Task: estimate the dielectric-dependent PBE0 result for the a-Y2O3/4H-SiC heterojunction (remark: a learned potential made the glass).
Answer: calculated insulator band gap 5.46 eV

Q: What does r2SCAN+rVV10 with HSE06 band edges give for 1L PtSe2 in contact with Ru(10-11) (remark: the sheet didn't stay whole; this method failed a lab check: a barrier's change between two contacts, against spectra)?
A: The n-type Schottky barrier height is 1.20 eV and the p-type Schottky barrier height is 0.539 eV.

Q: What does r2SCAN+rVV10 give for the Fm-3m Co(110)/R-3m CuAlO2(01-12) interface?
A: The shortest distance across the interface is 2.04 Å and the interfacial dipole shift is 0.605 eV.

Q: What does PBEsol give for Ba4 O12 Pb1 Ti3 (No. 6)?
A: The density ρ is 6.74 g/cm^3 and the formation energy with respect to competing phases is 10 meV per atom.

Q: What does r2SCAN+rVV10 give for the Fd-3m ZnGa2O4(100)/Pm-3m SrZrO3(100) interface?
A: The work per unit area to separate the interface into two free surfaces is 2.07 J m⁻², the shortest distance across the interface is 1.88 Å and the interfacial dipole shift is 2.12 eV.

Q: What does HSE06 + spin-orbit coupling give for the InGaAs (In fraction 0.25)–AlAs heterointerface grown on In0.25Ga0.75As(001)?
A: The electron barrier from In0.25Ga0.75As into AlAs is 0.438 eV, the hole barrier from In0.25Ga0.75As into AlAs is 0.522 eV, the calculated band gap E_g of In0.25Ga0.75As is 0.883 eV and the calculated band gap E_g of AlAs is 1.84 eV.

Task: estimate the r2SCAN+rVV10 result for the Pnma CsPbBr3(010)/I4mm Pb2ZrTiO6(110) [perovskite (100)] interface.
Answer: work per unit area to separate the interface into two free surfaces 0.940 J m⁻², shortest distance across the interface 2.60 Å and interfacial dipole shift 1.39 eV

Task: estimate the r2SCAN+rVV10 with HSE06 band edges result for R-3m BaSiF6(10-10) covered by R-3c Al2O3(01-12), coincidence cell 2.
Answer: hole barrier from Al2O3 into BaSiF6 2.86 eV and electron barrier from BaSiF6 into Al2O3 0.738 eV

Task: estimate the r2SCAN+rVV10 with HSE06 band edges result for I4/mmm Ba4As2O(001) covered by F-43m GaSb(110).
Answer: hole barrier from GaSb into Ba4As2O 0.388 eV and electron barrier from Ba4As2O into GaSb -0.130 eV

Q: What does r2SCAN with HSE06 band edges give for Sr on SiGe(100)?
A: The n-type Schottky barrier height is 0.597 eV and the p-type Schottky barrier height is 0.437 eV.

Task: estimate the r2SCAN+rVV10 result for Nb3N2 (P63/mmc).
Answer: ΔE_f -1.1 eV per atom

Q: What does PBEsol give for Ga2 N1 Ti4 (No. 123) (partner: MgO(001))?
A: The adhesion energy per unit area on MgO(001) calculated with PBEsol is 2.12 J m⁻².

Q: What does r2SCAN+rVV10 give for Ba5 Br1 Sb3 (No. 193) (partner: Mg(0001))?
A: The interfacial adhesion work W_adh with Mg(0001) at the r²SCAN+rVV10 level is 0.63 J m⁻², the r2SCAN+rVV10 wetting ratio with Mg(0001) is 0.45 and the γ_int with Mg(0001) (r²SCAN+rVV10) is 0.69 J m⁻².

Task: estimate the r2SCAN+rVV10 result for the P63/mmc Ru(10-11)/Fm-3m SrO(100) interface (remark: this method failed a lab check: work of separation).
Answer: work per unit area to separate the interface into two free surfaces 1.06 J m⁻²

In experiments on the interface of CdS with Cu2ZnSnSe4, the conduction band offset is 0.6 eV (CdS's edge is the higher, spike type, approximate, interdiffused interface, depends on CdS deposition, depth-resolved UV photoemission).
Task: estimate the r2SCAN+rVV10 with HSE06 band edges result for I-4 Cu2ZnSnSe4(100) covered by F-43m CdS(100).
Answer: hole barrier from CdS into Cu2ZnSnSe4 -1.21 eV and electron barrier from Cu2ZnSnSe4 into CdS 0.132 eV

Task: estimate the r2SCAN+rVV10 result for 1L SnS in contact with NbS2.
Answer: unrelaxed work of adhesion 0.483 J m⁻², interface distance d 2.85 Å, WF of the contact 6.28 eV and vacuum level change (sheet-covered minus bare surface) -1.29 eV

Q: What does r²SCAN give for La2 O5 Zr1 (No. 62)?
A: The ΔE_f is -3.7 eV per atom.

Q: What does HSE06 + spin-orbit coupling give for the In0.875Ga0.125As0.4375P0.5625–In0.3125Al0.6875As0.75P0.25 heterointerface grown on InP(001)?
A: The electron barrier from In0.875Ga0.125As0.4375P0.5625 into In0.3125Al0.6875As0.75P0.25 is 0.665 eV, the hole barrier from In0.875Ga0.125As0.4375P0.5625 into In0.3125Al0.6875As0.75P0.25 is 0.111 eV, the calculated band gap E_g of In0.875Ga0.125As0.4375P0.5625 is 0.939 eV and the calculated band gap E_g of In0.3125Al0.6875As0.75P0.25 is 1.72 eV.

Q: What does r2SCAN+rVV10 give for Fd-3m C(111) on I-42d ZnCN2(110)?
A: The shortest distance across the interface is 1.47 Å.

Task: estimate the r2SCAN+rVV10 with HSE06 band edges result for Ia-3 Y2O3(110) covered by Ia-3 Lu2O3(110).
Answer: hole barrier from Lu2O3 into Y2O3 0.204 eV and electron barrier from Y2O3 into Lu2O3 0.241 eV

Q: What does r2SCAN+rVV10 with HSE06 band edges give for Fm-3m CdF2(110) on Cmcm La3TaO7(001), fit 2?
A: The hole barrier from CdF2 into La3TaO7 is -2.60 eV and the electron barrier from La3TaO7 into CdF2 is -2.31 eV.

Task: estimate the r2SCAN+rVV10 result for the P63/mmc Ti(10-11)/P4/nmm ThOS(001) interface (remark: this method failed a lab check: work of separation).
Answer: work per unit area to separate the interface into two free surfaces 2.56 J m⁻²

Q: What does HSE06 + spin-orbit coupling give for In0.4375Ga0.5625As0.625P0.375/In0.4375Al0.375Ga0.1875P on GaAs0.875P0.125(001)?
A: The electron barrier from In0.4375Ga0.5625As0.625P0.375 into In0.4375Al0.375Ga0.1875P is 0.293 eV, the hole barrier from In0.4375Ga0.5625As0.625P0.375 into In0.4375Al0.375Ga0.1875P is 0.662 eV, the calculated band gap E_g of In0.4375Ga0.5625As0.625P0.375 is 1.22 eV and the calculated band gap E_g of In0.4375Al0.375Ga0.1875P is 2.17 eV.

Task: estimate the r2SCAN+rVV10 with HSE06 band edges result for Fd-3m Si(100) covered by I41/a SrMoO4(001).
Answer: hole barrier from SrMoO4 into Si -3.63 eV and electron barrier from Si into SrMoO4 0.439 eV

Task: estimate the r2SCAN with HSE06 band edges result for PtRu on top of a-SiO2 (remark: a learned potential made the glass; doubtful).
Answer: p-type Schottky barrier height 4.31 eV

Q: What does r2SCAN with hybrid band edges give for the a-AlO1.29N0.14/GaN heterojunction (remark: a learned potential made the glass)?
A: The hole tunneling barrier is 1.02 eV.

Task: estimate the r2SCAN+rVV10 result for the I41/amd YVO4(100)/I41/amd TbVO4(100) interface.
Answer: work per unit area to separate the interface into two free surfaces 1.60 J m⁻², shortest distance across the interface 2.29 Å and interfacial dipole shift -0.00201 eV

Q: What does r2SCAN+rVV10 with HSE06 band edges give for R-3c Al2O3(0001) on P-3m1 MgI2(0001)?
A: The hole barrier from Al2O3 into MgI2 is -0.805 eV and the electron barrier from MgI2 into Al2O3 is 3.25 eV.

Task: estimate the r2SCAN+rVV10 result for HgGa2O4 (Fd-3m).
Answer: net magnetic moment μ 0.0 μ_B/atom

Q: What does r2SCAN+rVV10 give for the P-6m2 MoC(11-20)/P63/mmc BN(0001) interface (remark: this method failed a lab check: work of separation)?
A: The work per unit area to separate the interface into two free surfaces is 0.475 J m⁻².

Task: estimate the r²SCAN result for Al3Hf on top of a-ZrO2 (remark: a learned potential made the glass; this method failed a lab check: effective work function on HfO₂).
Answer: WF_eff 3.69 eV

Q: What does HSE06 + spin-orbit coupling give for the SiGe (Ge fraction 0.8125)–SiGe (Ge fraction 0.6875) heterointerface grown on Si0.5Ge0.5(001)?
A: The electron barrier from Si0.1875Ge0.8125 into Si0.3125Ge0.6875 is -0.0512 eV, the hole barrier from Si0.1875Ge0.8125 into Si0.3125Ge0.6875 is 0.130 eV, the calculated band gap E_g of Si0.1875Ge0.8125 is 0.812 eV and the calculated band gap E_g of Si0.3125Ge0.6875 is 0.892 eV.